Simulation summary

With PBE+D3(BJ), we obtain for the neutral Sb self-interstitial in ordered Sb2S0.5Te2.5 (P1) (30-atom supercell, elemental reference states) a formation energy of 1.5 eV.

With MACE-MPA-0 (machine-learned potential), we obtain for a neutral Se vacancy (next to 2 Sc and 2 Zr) in Sc2ZrAs2Se2 (Pmmm) (28-atom cell, from the pure elements) a formation energy of 2.5 eV.

Calculations on a neutral Te vacancy (site 1 of 4) in Sb2Te3 (Immm) (supercell of 30 atoms, under tellurium-rich conditions) with MACE-MPA-0 (machine-learned potential) yield a formation energy of 0.1 eV.

Calculations on a neutral interstitial H atom in NiPO3 (C2/m) (30-atom supercell, elemental reference states) with rev-vdW-DF2 (remark: not the ground state) yield a formation energy of -1.0 eV.

With PBEsol+D3, we obtain for a neutral P vacancy (site 1 of 3) in Be4AgLi3P4 (I4mm) (24-atom supercell, elemental reference states) (remark: doubtful: it includes the strain energy of another functional's geometry) a formation energy of 2.8 eV.

Calculations on a neutral Si vacancy in NiSi2 (I4/mcm) (under +0.8% of biaxial strain in the (001) plane, 24-atom cell, Si-rich) with PET-OMat-S (machine-learned potential) yield a formation energy of 0.3 eV.

With LAK, we obtain for a neutral Cr vacancy in CrAuS2 (R-3m) (32-atom supercell, elemental reference states) (remark: doubtful: it includes the strain energy of another functional's geometry) a formation energy of 5.1 eV.

Calculations on a neutral O vacancy in BiBa2SbO4Cl2 (Amm2) (30-atom supercell, elemental reference states) with PBEsol+D3 (remark: doubtful: it includes the strain energy of another functional's geometry) yield a formation energy of 3.8 eV.

Calculations on a neutral Al antisite on the Sb site (site 2 of 2) in ordered Al0.5Ga0.5As0.25P0.25Sb0.5 (Pm) (32-atom supercell, elemental reference states) with rSCAN (remark: doubtful: it includes the strain energy of another functional's geometry) yield a formation energy of 2.0 eV.

With DFT (PBEsol), we obtain for a neutral H interstitial in alpha-MoSi2 (I4/mmm) (27-atom cell, Si-rich) a formation energy of 1.2 eV.

Calculations on a neutral Sb vacancy (site 3 of 4) in Bi2Sb4Se2Te7 (P1) (30-atom supercell, elemental reference states) with PET-OMat-S+D3(BJ) (machine-learned potential) yield a formation energy of 1.6 eV.

With DFT (PBE), we obtain for a neutral S vacancy (site 2 of 2) in ordered In0.5GaAl0.5S3 (R3) (30-atom supercell, elemental reference states) (remark: doubtful: it includes the strain energy of another functional's geometry) a formation energy of 1.8 eV.

Calculations on the neutral Hf self-interstitial in ordered Hf0.5Zr0.5S0.5Se1.5 (P3m1) (in-plane strain: +0.75% biaxial, plane: (0001), cell size: 24 atoms, μ_i = μ_i(pure element)) with DFT (PBE) (remark: doubtful: it includes the strain energy of another functional's geometry) yield a formation energy of -1.2 eV.

With DFT (PBEsol), we obtain for a neutral Zn vacancy (site 2 of 3) in MgZnO2 (P3m1) (36-atom cell, from the pure elements) a formation energy of 5.6 eV.

With r2SCAN meta-GGA, we obtain for a neutral Cd vacancy in CdAuLi2 (Fm-3m) (32-atom supercell, elemental reference states) a formation energy of 0.5 eV.

Calculations on a neutral Zn vacancy (next to 2 S and 2 Se) in ordered ZnS0.75Se0.25 (Amm2) (48-atom supercell, elemental reference states) with DFT (PBEsol) (remark: doubtful: it includes the strain energy of another functional's geometry) yield a formation energy of 3.5 eV.